Task: estimate the MACE-MPA-0+D3(BJ) (machine-learned potential) result for Sr4STe2Se (space group Cmmm).
Answer: mixing enthalpy with respect to Cmmm Sr$_4$SSe$_3$ and Cmmm Sr$_4$STe$_3$ 39.01 meV per atom